Formula & System & Functional & Remark & Result \\
\hline
Si(100)-(2×1), with one NH2 and one H on each dimer, and every NH2 on the same side of the row & Cl atom (bonded to Si; one of 2 alike) of intact adsorbed SiHCl3, coverage 0.85 per nm² & PBEsol ΔSCF on r2SCAN+rVV10 geometries & not checked against measurements & Cl 2p3/2 CLS vs. Si-bonded Cl in gas-phase SiHCl$_{3}$ -2.82 eV \\
bare Ru(0001) & Cl atom (bonded to 3 Ru of the surface) of the adsorbed product of the step TiCl4 → TiCl3* + Cl*, coverage 0.99 per nm² & r2SCAN ΔSCF on r2SCAN+rVV10 geometries & not checked against measurements; the product may have lower forms & ΔE$_{B}$(Cl 2p3/2) relative to Ti-bonded Cl in TiCl$_{4}$ gas with the surface's pre-adsorption work function added -2.06 eV; initial-state component of the Cl 2p3/2 binding energy shift with respect to Cl bound to Ti in gaseous TiCl$_{4}$, vacuum-referenced by adding the adsorbate-free surface's work function 0.74 eV; final-state component ΔE$_{final}$ of the Cl 2p3/2 shift from Cl bonded to Ti in TiCl$_{4}$ gas, after addition of the work function of the surface without adsorbate -2.80 eV \\
a-InGaZnO$_{4}$ (6.9 OH/nm²) & Cl atom (bonded to Si) of intact adsorbed SiH2Cl2, θ = 0.86 nm⁻² & HSE06 ΔSCF on r2SCAN+rVV10 geometries & not checked against measurements; one small patch, and a learned potential made the glass; the surface is metastable, as it has a lower form; at best metastable, as a reacted form is lower & Cl 2p3/2 CLS vs. Si-bonded Cl in gas-phase SiH$_{2}$Cl$_{2}$ -1.93 eV \\
bare, unpassivated (100) TiN & Cl atom (bonded to Mo, and to Ti of the surface; one of 2 alike) of intact adsorbed MoO2Cl2, θ = 0.86 nm⁻² & r2SCAN ΔSCF on r2SCAN+rVV10 geometries & not checked against measurements & ΔE$_{B}$(Cl 2p3/2) relative to Mo-bonded Cl in MoO$_{2}$Cl$_{2}$ gas with the surface's pre-adsorption work function added -4.88 eV; initial-state component of the Cl 2p3/2 binding energy shift with respect to Cl bound to Mo in gaseous MoO$_{2}$Cl$_{2}$, vacuum-referenced by adding the adsorbate-free surface's work function -2.64 eV; final-state component ΔE$_{final}$ of the Cl 2p3/2 shift from Cl bonded to Mo in MoO$_{2}$Cl$_{2}$ gas, after addition of the work function of the surface without adsorbate -2.24 eV \\
bare, unpassivated (110) RuAl & Cl atom (bonded to Ta) of intact adsorbed TaCl5, θ = 1.00 nm⁻² & PBEsol ΔSCF on r2SCAN+rVV10 geometries & not checked against measurements; at best metastable, as a reacted form is lower; a charge-transfer final state, so the main line may lie higher & Cl 2p3/2 XPS chemical shift from Cl in the 2.27 Å Cl–Ta bond of gas-phase TaCl$_{5}$ (work function of the adsorbate-free surface added) -3.68 eV \\
bare, unpassivated (10$\bar{1}$0) AlN & Cl atom (bonded to Al of the surface) of reacted SiH2Cl2 (split into ClH2Si (on Al and N) and Cl (on Al)), θ = 1.08 nm⁻² & r2SCAN ΔSCF on r2SCAN+rVV10 geometries & not checked against measurements; other products may be lower & Cl 2p3/2 CLS vs. Si-bonded Cl in gas-phase SiH$_{2}$Cl$_{2}$ -2.27 eV; ΔBE_initial(Cl 2p3/2) vs. Cl bonded to Si in SiH$_{2}$Cl$_{2}$(g) -0.66 eV; final-state term of ΔBE(Cl 2p3/2) vs. gas-phase SiH$_{2}$Cl$_{2}$ (reference Cl bonded to Si) -1.61 eV \\
(111)-oriented CoSi$_{2}$ with a bare surface ending in the atomic planes Si, Co, Si & Cl atom (bonded to Si and Co of the surface) of reacted SiH3Cl (split into SiH3 (on Co and Si) and Cl (on Co and Si)), θ = 0.91 nm⁻² & PBEsol ΔSCF on r2SCAN+rVV10 geometries & not checked against measurements; other products may be lower & ΔE$_{B}$(Cl 2p3/2) relative to Si-bonded Cl in SiH$_{3}$Cl gas with the surface's pre-adsorption work function added -2.19 eV \\
(2×2)-O_fcc/Ir(111) at θ_O = 0.25 & Cl atom (bonded to Si, and to Ir of the surface; one of 2 alike) of intact adsorbed SiHCl3, θ = 0.98 nm⁻² & r2SCAN ΔSCF on r2SCAN+rVV10 geometries & not checked against measurements; partly dissociated, with a bond stretched by over 18%; at best metastable, as a reacted form is lower & ΔE$_{B}$(Cl 2p3/2) relative to Si-bonded Cl in SiHCl$_{3}$ gas with the surface's pre-adsorption work function added -2.86 eV; initial-state component of the Cl 2p3/2 binding energy shift with respect to Cl bound to Si in gaseous SiHCl$_{3}$, vacuum-referenced by adding the adsorbate-free surface's work function 0.31 eV; final-state component ΔE$_{final}$ of the Cl 2p3/2 shift from Cl bonded to Si in SiHCl$_{3}$ gas, after addition of the work function of the surface without adsorbate -3.17 eV \\
clean Ge(100)-p(2×2) with buckled dimers & Cl atom (in Cl3Si; bonded to Si; one of 3 alike) of reacted SiCl4 (split into Cl3Si (on Ge) and Cl (on Ge)), θ = 0.78 nm⁻² & HSE06 ΔSCF on r2SCAN+rVV10 geometries & not checked against measurements; other products may be lower & Cl 2p3/2 CLS vs. Si-bonded Cl in gas-phase SiCl$_{4}$ -2.20 eV \\
clean Mo(110) & Cl atom (bonded to 3 Mo of the surface; one of 4 alike) of reacted SnCl4 (split into Sn (on Mo) and 4 × Cl (on Mo)), θ = 0.89 nm⁻² & RPBE ΔSCF on r2SCAN+rVV10 geometries & not checked against measurements; other products may be lower & ΔE$_{B}$(Cl 2p3/2) relative to Sn-bonded Cl in SnCl$_{4}$ gas with the surface's pre-adsorption work function added -2.33 eV \\
pristine bixbyite-type In$_{2}$O$_{3}$(111) & Cl atom (bonded to 3 In of the surface) of reacted MoO2Cl2 (split into ClMoO2 (on In and O) and Cl (on In)), θ = 0.56 nm⁻² & HSE06 ΔSCF on r2SCAN+rVV10 geometries & not checked against measurements; other products may be lower & Cl 2p3/2 CLS vs. Mo-bonded Cl in gas-phase MoO$_{2}$Cl$_{2}$ -2.28 eV \\
clean Pt(111) & Cl atom (in Cl3Hf; bonded to Hf; one of 2 alike) of the adsorbed product of the step HfCl4 → HfCl3* + Cl*, θ = 0.94 nm⁻² & r2SCAN ΔSCF on r2SCAN+rVV10 geometries & not checked against measurements; the program warned about the relaxation's electronic state; the product may have lower forms & ΔE$_{B}$(Cl 2p3/2) relative to Hf-bonded Cl in HfCl$_{4}$ gas with the surface's pre-adsorption work function added -2.42 eV; initial-state component of the Cl 2p3/2 binding energy shift with respect to Cl bound to Hf in gaseous HfCl$_{4}$, vacuum-referenced by adding the adsorbate-free surface's work function -0.36 eV; final-state component ΔE$_{final}$ of the Cl 2p3/2 shift from Cl bonded to Hf in HfCl$_{4}$ gas, after addition of the work function of the surface without adsorbate -2.06 eV \\
bare α-Al2O3(0001) & Cl atom (bonded to Al of the surface; one of 3 alike) of reacted PCl3 (split into P (on O) and 3 × Cl (on Al)), coverage 0.73 per nm² & PBEsol ΔSCF on r2SCAN+rVV10 geometries & not checked against measurements; other products may be lower & Cl 2p3/2 CLS vs. P-bonded Cl in gas-phase PCl$_{3}$ -2.91 eV \\
clean C54-TiSi$_{2}$(001) & Cl atom (bonded to Ti of the surface; one of 3 alike) of reacted Si2Cl6 (split into Cl2Si2 (on Si and Ti), 3 × Cl (on Ti) and Cl (on Si and Ti)), θ = 0.64 nm⁻² & r2SCAN ΔSCF on r2SCAN+rVV10 geometries & not checked against measurements; the thin slab distorts; the surface is metastable, as it has a lower form; other products may be lower & ΔE$_{B}$(Cl 2p3/2) relative to Si-bonded Cl in Si$_{2}$Cl$_{6}$ gas with the surface's pre-adsorption work function added -4.94 eV; initial-state component of the Cl 2p3/2 binding energy shift with respect to Cl bound to Si in gaseous Si$_{2}$Cl$_{6}$, vacuum-referenced by adding the adsorbate-free surface's work function -2.10 eV; final-state component ΔE$_{final}$ of the Cl 2p3/2 shift from Cl bonded to Si in Si$_{2}$Cl$_{6}$ gas, after addition of the work function of the surface without adsorbate -2.84 eV \\
a-SiO$_{2}$ (4.1 OH/nm²) & Cl atom (bonded to Si; accepting an H bond from O; one of 2 alike) of intact adsorbed SiCl2, θ = 0.69 nm⁻² & r2SCAN ΔSCF on r2SCAN+rVV10 geometries & not checked against measurements; one small patch, and a learned potential made the glass; the surface is metastable, as it has a lower form; at best metastable, as a reacted form is lower & Cl 2p3/2 CLS vs. Si-bonded Cl in gas-phase SiCl$_{2}$ -1.31 eV; ΔBE_initial(Cl 2p3/2) vs. Cl bonded to Si in SiCl$_{2}$(g) -0.61 eV; final-state term of ΔBE(Cl 2p3/2) vs. gas-phase SiCl$_{2}$ (reference Cl bonded to Si) -0.70 eV \\
GaN(10-10), with one NH2 on each top Ga and one H on each top N & Cl atom (in Cl3Hf; bonded to Hf; accepting an H bond from N; one of 3 alike) of the adsorbed product of the step N-H* + HfCl4 → N-HfCl3* + HCl, coverage 1.01 per nm² & PBEsol ΔSCF on r2SCAN+rVV10 geometries & not checked against measurements; the product may have lower forms & Cl 2p3/2 CLS vs. Hf-bonded Cl in gas-phase HfCl$_{4}$ -3.39 eV \\